Relaxed structures from a DFT study of ZrCp(NMe2)3 adsorbed on hydroxylated monoclinic HfO2(-111), with 2.3 terminal OH, 2.3 bridging OH and 2.3 H2O per nm²

They can include metastable forms and reference structures, such as a clean host or a free molecule. Learned potentials proposed many of the starting structures, and made any amorphous part.

A slab (C11H47Hf36N3O84Zr), relaxed in r2SCAN+rVV10 with the first 54 atoms held:
182
Lattice="11.8704 0 0 -4.9449 11.0328 0 0 0 35" pbc="T T F"
H 5.781 0.335 5.001
H 0.175 4.016 5.002
H 6.436 7.677 5
H 2.74 1.61 5.149
H 3.403 8.965 5.148
O 3.085 2.509 5.249
H 2.27 3.106 5.204
H 9.008 5.277 5.155
O -2.521 6.178 5.25
H 8.532 6.772 5.204
O 3.746 9.864 5.249
H 2.93 10.46 5.204
O 6.57 0.337 5.549
O 7.226 7.679 5.548
O 0.965 4.016 5.55
H 7.351 2.435 5.778
H 1.745 6.111 5.779
H -3.86 9.795 5.774
O 7.866 3.129 6.224
O 2.26 6.805 6.224
O -3.345 10.486 6.223
O 10.631 0.476 6.784
O 5.026 4.154 6.785
O -0.58 7.831 6.784
O 4.208 0.469 6.934
O -1.397 4.146 6.936
O 4.867 7.824 6.936
Hf 9.511 2.274 7.338
Hf 3.906 5.952 7.338
Hf -1.699 9.63 7.337
Hf 3.778 2.548 7.42
Hf -1.828 6.225 7.42
Hf 4.438 9.903 7.42
O 8.237 0.675 7.487
O 2.632 4.353 7.487
O -2.974 8.031 7.483
Hf 6.253 0.118 7.598
O 1.75 1.951 7.561
Hf 0.649 3.796 7.598
O 8.016 5.628 7.565
Hf 6.913 7.473 7.598
O 2.41 9.307 7.561
Hf 0.501 0.396 7.899
Hf 6.766 4.074 7.9
Hf 1.161 7.751 7.899
O 5.815 2.093 8.199
O 0.21 5.771 8.199
O 6.476 9.449 8.198
O -0.583 2.231 8.48
O 5.682 5.909 8.48
O 0.077 9.586 8.479
O 8.479 3.11 8.806
O 2.873 6.789 8.806
O -2.731 10.466 8.805
O 3.74 2.855 9.461
O -1.862 6.53 9.457
O 4.401 10.207 9.456
O 6.62 0.167 9.838
O 1.014 3.842 9.84
O 7.281 7.514 9.838
O 0.204 0.298 10.024
O 6.471 3.97 10.022
O 0.862 7.645 10.021
Hf 5.461 1.998 10.358
Hf -0.138 5.67 10.357
Hf 6.123 9.349 10.356
O 4.202 0.417 10.589
Hf -0.267 2.302 10.639
O -1.4 4.089 10.587
Hf 6.001 5.97 10.618
O 4.867 7.767 10.598
Hf 0.396 9.648 10.614
O 9.651 1.684 10.834
Hf 8.518 3.488 10.814
O 4.043 5.362 10.816
Hf 2.904 7.16 10.809
O -1.56 9.037 10.826
Hf -2.703 10.847 10.804
Hf 8.393 0.1 11.033
Hf 2.785 3.784 11.044
Hf -2.816 7.454 11.033
O 1.765 1.816 11.392
O 8.038 5.48 11.394
O 2.436 9.158 11.382
O 7.238 1.946 11.577
O 1.627 5.613 11.575
O -3.976 9.295 11.561
O 4.513 2.927 11.942
O -1.104 6.564 11.945
O 5.165 10.265 11.933
O 6.026 6.323 12.631
O 0.429 10.034 12.613
O -0.241 2.699 12.664
O 3.245 7.221 12.941
O -2.369 10.914 12.926
O 8.861 3.562 12.966
O 2.437 3.689 13.202
O -3.172 7.365 13.175
O 3.083 11.022 13.173
Hf 1.485 1.705 13.515
Hf 7.759 5.386 13.518
Hf 2.148 9.06 13.505
O 0.878 7.511 13.724
O 0.233 0.132 13.799
Hf 7.606 1.964 13.782
Hf 2.005 5.664 13.814
Hf -3.615 9.331 13.778
O 5.614 1.419 13.899
O 6.521 3.819 13.883
O 6.276 8.761 13.912
Hf 4.48 3.227 13.971
Hf -1.122 6.926 13.963
Hf 5.131 10.58 13.961
O 0.035 5.105 14.054
Hf 5 7.179 14.099
Hf -0.61 10.871 14.076
Hf -1.265 3.51 14.19
O 9.63 1.594 14.436
O -1.575 8.997 14.449
O 4.06 5.283 14.471
O 3.226 1.629 14.637
O -2.382 5.353 14.637
O 3.882 8.982 14.633
O 0.397 2.531 15.184
O 6.662 6.337 15.211
O 1.025 9.985 15.193
H 7.176 7.057 15.617
H 1.545 10.686 15.627
O 7.26 1.642 15.834
O -3.924 9.099 15.838
H 0.842 3.035 15.876
O 1.83 5.887 15.869
O -0.337 7.216 16.113
H -0.089 8.154 16.073
O 5.845 10.618 16.133
H 11.128 0.49 16.234
H 5.975 2.612 16.196
O 5.179 3.23 16.168
H 5.552 4.12 16.243
H 0.549 6.714 16.165
H 6.661 10.022 16.17
H 8.062 1.603 16.36
H 2.637 5.841 16.386
H -3.125 9.112 16.372
H 8.831 3.62 16.494
H -1.064 5.38 16.89
C 9.762 3.42 17.01
C -1.08 4.366 17.25
H 8.191 5.856 17.547
H -2.553 7.215 17.607
C 10.085 2.234 17.729
H 9.514 1.317 17.761
C -0.124 3.763 18.096
C 8.592 6.638 18.2
C -0.558 2.446 18.386
H 0.787 4.227 18.443
H 7.756 7.306 18.456
H 5.777 3.65 18.736
H 6.922 1.444 18.865
H -0.042 1.729 19.008
N -2.672 6.073 19.39
Zr 9.521 4.055 19.487
H 6.551 5.058 19.502
C 6.376 3.986 19.595
N 7.634 3.271 19.685
H -1.386 7.715 19.746
C 7.416 1.841 19.766
H 8.36 1.304 19.897
C -2.144 7.103 20.258
H 5.766 3.822 20.496
H 6.78 1.587 20.627
H -2.939 7.784 20.593
H 0.276 4.759 20.76
H -1.689 6.659 21.145
N -1.47 3.724 21.314
C -0.105 4.13 21.57
H 0.573 3.269 21.677
H 8.842 2.639 22.2
C 9.873 2.93 22.403
H -0.034 4.719 22.496
H 10.465 2.017 22.568
H 9.884 3.495 23.347

A slab (C11H47Hf36N3O84Zr), relaxed in r2SCAN+rVV10 with the first 54 atoms held:
182
Lattice="11.8704 0 0 -4.9449 11.0328 0 0 0 35" pbc="T T F"
H 5.781 0.335 5.001
H 0.175 4.016 5.002
H 6.436 7.677 5
H 2.74 1.61 5.149
H 3.403 8.965 5.148
O 3.085 2.509 5.249
H 2.27 3.106 5.204
H 9.008 5.277 5.155
O -2.521 6.178 5.25
H 8.532 6.772 5.204
O 3.746 9.864 5.249
H 2.93 10.46 5.204
O 6.57 0.337 5.549
O 7.226 7.679 5.548
O 0.965 4.016 5.55
H 7.351 2.435 5.778
H 1.745 6.111 5.779
H -3.86 9.795 5.774
O 7.866 3.129 6.224
O 2.26 6.805 6.224
O -3.345 10.486 6.223
O 10.631 0.476 6.784
O 5.026 4.154 6.785
O -0.58 7.831 6.784
O 4.208 0.469 6.934
O -1.397 4.146 6.936
O 4.867 7.824 6.936
Hf 9.511 2.274 7.338
Hf 3.906 5.952 7.338
Hf -1.699 9.63 7.337
Hf 3.778 2.548 7.42
Hf -1.828 6.225 7.42
Hf 4.438 9.903 7.42
O 8.237 0.675 7.487
O 2.632 4.353 7.487
O -2.974 8.031 7.483
Hf 6.253 0.118 7.598
O 1.75 1.951 7.561
Hf 0.649 3.796 7.598
O 8.016 5.628 7.565
Hf 6.913 7.473 7.598
O 2.41 9.307 7.561
Hf 0.501 0.396 7.899
Hf 6.766 4.074 7.9
Hf 1.161 7.751 7.899
O 5.815 2.093 8.199
O 0.21 5.771 8.199
O 6.476 9.449 8.198
O -0.583 2.231 8.48
O 5.682 5.909 8.48
O 0.077 9.586 8.479
O 8.479 3.11 8.806
O 2.873 6.789 8.806
O -2.731 10.466 8.805
O 3.738 2.845 9.46
O -1.867 6.522 9.459
O 4.398 10.2 9.459
O 6.619 0.161 9.84
O 1.012 3.839 9.84
O 7.279 7.514 9.839
O 0.204 0.294 10.023
O 6.471 3.969 10.022
O 0.864 7.645 10.021
Hf 5.462 1.994 10.36
Hf -0.143 5.67 10.357
Hf 6.122 9.35 10.36
O 4.206 0.415 10.61
Hf -0.267 2.295 10.634
O -1.399 4.09 10.606
Hf 5.999 5.968 10.616
O 4.866 7.767 10.607
Hf 0.395 9.646 10.616
O 9.647 1.68 10.817
Hf 8.514 3.482 10.813
O 4.039 5.361 10.807
Hf 2.904 7.161 10.809
O -1.566 9.038 10.808
Hf -2.703 10.841 10.807
Hf 8.394 0.096 11.038
Hf 2.787 3.779 11.038
Hf -2.818 7.458 11.035
O 1.768 1.808 11.396
O 8.037 5.478 11.396
O 2.433 9.156 11.394
O 7.236 1.938 11.575
O 1.624 5.612 11.576
O -3.98 9.295 11.569
O 4.52 2.939 11.937
O -1.089 6.601 11.939
O 5.174 10.276 11.941
O 6.014 6.309 12.632
O 0.409 9.983 12.626
O -0.26 2.646 12.656
O 3.232 7.21 12.941
O -2.377 10.892 12.938
O 8.843 3.54 12.959
O 2.438 3.675 13.188
O -3.178 7.363 13.174
O 3.091 11.021 13.181
Hf 1.48 1.695 13.52
Hf 7.748 5.376 13.515
Hf 2.141 9.052 13.523
Hf 7.598 1.953 13.795
Hf 1.992 5.639 13.801
Hf -3.618 9.322 13.799
O 0.234 0.132 13.864
O 5.602 1.408 13.86
O 6.514 3.811 13.899
O 0.9 7.49 13.851
O 6.269 8.759 13.911
Hf 4.474 3.216 13.97
O 0.006 5.086 13.953
Hf -1.132 6.91 13.962
Hf 5.129 10.574 13.978
Hf 4.992 7.171 14.099
Hf -0.61 10.854 14.089
Hf -1.279 3.493 14.163
O 9.634 1.602 14.482
O 4.038 5.291 14.49
O -1.576 8.975 14.485
O 3.229 1.62 14.632
O -2.385 5.342 14.605
O 3.88 8.969 14.634
O 0.451 2.628 15.179
O 6.664 6.338 15.207
O 1.046 10.016 15.19
H 0.966 3.316 15.63
H 7.171 7.072 15.602
H 1.562 10.739 15.601
O 7.22 1.561 15.812
O 1.692 5.449 15.865
O -3.941 9.063 15.855
H 5.963 2.547 16.168
O 5.177 3.187 16.165
H 5.574 4.066 16.246
H 0.428 6.409 16.178
O -0.42 6.961 16.158
H -0.124 7.879 16.247
H 6.624 10.009 16.207
O 5.786 10.568 16.169
H 11.004 0.449 16.338
H 7.989 1.625 16.39
H 2.503 5.467 16.382
H -3.138 9.07 16.385
H -0.942 4.579 16.615
H 8.29 4.863 16.854
C -1.603 3.877 17.112
C 8.873 4.072 17.301
C -1.21 2.747 17.875
H -0.205 2.358 17.952
H 7.812 7.203 17.962
H 0.805 4.92 18.129
C 8.411 3.064 18.172
H -1.812 8.178 18.26
C 9.515 2.24 18.519
H 7.392 2.924 18.505
H 7.306 5.875 19.026
C 7.906 6.791 18.98
H 9.477 1.37 19.158
C 1.151 4.875 19.161
H 1.836 4.016 19.252
H 1.748 5.782 19.344
N -2.585 6.532 19.336
C -1.791 7.738 19.27
H -0.751 7.525 19.521
Zr -1.943 4.601 19.59
H 7.444 7.514 19.668
H -2.166 8.502 19.968
N 0.046 4.784 20.091
H 10.166 2.3 21.396
N 9.016 4.062 21.35
C 0.528 4.738 21.459
H 1.205 3.885 21.622
H 7.749 5.702 21.637
H 1.093 5.649 21.707
H 8.472 2.074 21.875
C 9.326 2.768 21.92
H 7.021 4.138 22.059
C 7.953 4.723 22.072
H -0.303 4.658 22.16
H 9.619 2.859 22.976
H 8.223 4.874 23.128
